First-principles data

## H atom transfer from adsorbed CH3CH(CH3)NC(CH3)NC(CH3)CH3 to the Al-terminated NiAl(100) surface, leaving CH3CH(CH2)NC(CH3)NC(CH3)CH3*
harmonic transition-state theory on rev-vdW-DF2 results
remark: this method missed its lab check on barriers
log10 of the forward rate constant in s⁻¹ (200 °C): 1.7
log10 of the forward rate constant in s⁻¹ (300 °C): 3.4
log10 of the forward rate constant in s⁻¹ (400 °C): 4.6
log10 of the backward rate constant in s⁻¹ (300 °C, per site at unit coverages): -1.8
log10 of the reaction probability per collision from the gas (300 °C): 0.0

## reaction Ir(acac)3* + O* → Ir(CH3C(O)CC(CH3)O)(acac)2* + OH* on Ir(211) precovered with 5.5 O per nm², 1.82 nm² cell, acac: acetylacetonate
harmonic transition-state theory on rev-vdW-DF2 results
remark: this method missed its lab check on clean surfaces' barriers; the layer rearranges into a higher form than its reference, and a lower one may exist; the search may have missed a lower arrangement of the layer; may be too fast, as any rise to the separated fragments isn't counted
log10 of the forward rate constant in s⁻¹ (200 °C, per site at unit coverages): 4.4
log10 of the forward rate constant in s⁻¹ (300 °C, per site at unit coverages): 6.0
log10 of the forward rate constant in s⁻¹ (400 °C, per site at unit coverages): 7.1

## H2(a) → 2 H(a) over Rh(211) predosed with Cl to 5.6 atoms/nm², simulation cell of 1.07 nm² in the surface plane
harmonic transition-state theory on r²SCAN+rVV10//rev-vdW-DF2 results
remark: the same calculation in rev-vdW-DF2 missed its lab check on clean surfaces' barriers; the slab's lower magnetic state isn't used
log10 of the forward rate constant in s⁻¹ (200 °C): 13.0
log10 of the forward rate constant in s⁻¹ (300 °C): 13.1
log10 of the forward rate constant in s⁻¹ (400 °C): 13.1
log10 of the backward rate constant in s⁻¹ (300 °C, per site at unit coverages): 8.7
log10 of the reaction probability per collision from the gas (300 °C, if the layer doesn't block it): 0.0

## reaction Al(acac)I2* → AlI2* + acac* on Al/Cu-terminated θ-CuAl2(101), acac: acetylacetonate
harmonic transition-state theory on rev-vdW-DF2 results
remark: this method missed its lab check on barriers; the path may rise further; only an estimate, as no saddle converged
log10 of the forward rate constant in s⁻¹ (200 °C): 12.5
log10 of the forward rate constant in s⁻¹ (300 °C): 13.0
log10 of the forward rate constant in s⁻¹ (400 °C): 13.1
log10 of the reaction probability per collision from the gas (300 °C): 0.0

## the reaction Al(C2H5)2(acac)* → Al(C2H5)(acac)* + C2H5* on Al/Ru-terminated RuAl(110), acac: acetylacetonate
harmonic transition-state theory on RPBE//rev-vdW-DF2 results
remark: the reactant is unbound in this method, so this means little
log10 of the forward rate constant in s⁻¹ (200 °C): 12.0
log10 of the forward rate constant in s⁻¹ (300 °C): 12.1
log10 of the forward rate constant in s⁻¹ (400 °C): 12.2

## reaction Ru(cymene)* + O* → Ru* + cyclo[C(CH(CH3)2)CHCHC(CH3)(O)CHCH]* on Ru(10-15), cymene: p-cymene
harmonic transition-state theory on RPBE//rev-vdW-DF2 results
remark: an adsorbate's ring lies on the surface, and has nearly left its metal; only an estimate, as no saddle converged
log10 of the forward rate constant in s⁻¹ (200 °C, per site at unit coverages): -21.9
log10 of the forward rate constant in s⁻¹ (300 °C, per site at unit coverages): -15.9
log10 of the forward rate constant in s⁻¹ (400 °C, per site at unit coverages): -11.7

## the reaction HCOOH* → COOH* + H* on Mo(110) precovered with 5.3 I per nm², 1.12 nm² cell
harmonic transition-state theory on optB88-vdW//rev-vdW-DF2 results
remark: the same calculation in rev-vdW-DF2 missed its lab check on clean surfaces' barriers; the barrier may be too high, as the path starts above the reactants' lowest state; the layer rearranges into a higher form than its reference, and a lower one may exist
log10 of the forward rate constant in s⁻¹ (200 °C): 10.1
log10 of the forward rate constant in s⁻¹ (300 °C): 10.7
log10 of the forward rate constant in s⁻¹ (400 °C): 11.1
log10 of the backward rate constant in s⁻¹ (300 °C, per site at unit coverages): 4.9

## the reaction Co(CH2CHCH2)(CO)2* → Co(CH2CHCH2)(CO)* + CO* on Co/Si-terminated CoSi2(110)
harmonic transition-state theory on r²SCAN+rVV10//rev-vdW-DF2 results
remark: the same calculation in rev-vdW-DF2 missed its lab check on barriers; the saddle is mainly another motion than the bond's breaking
log10 of the forward rate constant in s⁻¹ (200 °C): 6.5
log10 of the forward rate constant in s⁻¹ (300 °C): 7.6
log10 of the forward rate constant in s⁻¹ (400 °C): 8.4
log10 of the backward rate constant in s⁻¹ (300 °C, per site at unit coverages): 3.3

## surface reaction HCO_ads → CO_ads + H_ads on Ti5Si3(0001), Si/Ti termination
harmonic transition-state theory on optB88-vdW//rev-vdW-DF2 results
remark: the same calculation in rev-vdW-DF2 missed its lab check on barriers; the program warned about an electronic state
log10 of the forward rate constant in s⁻¹ (200 °C): 2.6
log10 of the forward rate constant in s⁻¹ (300 °C): 4.5
log10 of the forward rate constant in s⁻¹ (400 °C): 5.9
log10 of the backward rate constant in s⁻¹ (300 °C, per site at unit coverages): -1.1

## the reaction SiH2Cl2* → SiHCl2* + H* on Si-terminated NiSi2(111) precovered with 8.7 Cl per nm², 1.15 nm² cell
harmonic transition-state theory on rev-vdW-DF2 results
remark: this method missed its lab check on clean surfaces' barriers; the surface itself rearranges
log10 of the forward rate constant in s⁻¹ (200 °C): -8.1
log10 of the forward rate constant in s⁻¹ (300 °C): -4.6
log10 of the forward rate constant in s⁻¹ (400 °C): -2.1
log10 of the reaction probability per collision from the gas (300 °C, if the layer doesn't block it): -18.4

## the reaction CCHCHCHCO* → CCHCHCHC* + O* on Pt(111)
harmonic transition-state theory on r²SCAN+rVV10//rev-vdW-DF2 results
remark: the same calculation in rev-vdW-DF2 missed its lab check on barriers
log10 of the forward rate constant in s⁻¹ (200 °C): -11.8
log10 of the forward rate constant in s⁻¹ (300 °C): -7.4
log10 of the forward rate constant in s⁻¹ (400 °C): -4.3
log10 of the backward rate constant in s⁻¹ (300 °C, per site at unit coverages): -3.3

## the reaction CHCHCHCHCCH* → CHCHCHCH* + CHC* on Hf/N-terminated HfN(100)
harmonic transition-state theory on optB88-vdW//rev-vdW-DF2 results
remark: the same calculation in rev-vdW-DF2 missed its lab check on barriers; a much lower path may exist
log10 of the forward rate constant in s⁻¹ (200 °C): 0.4
log10 of the forward rate constant in s⁻¹ (300 °C): 2.6
log10 of the forward rate constant in s⁻¹ (400 °C): 4.2
log10 of the backward rate constant in s⁻¹ (300 °C, per site at unit coverages): 6.8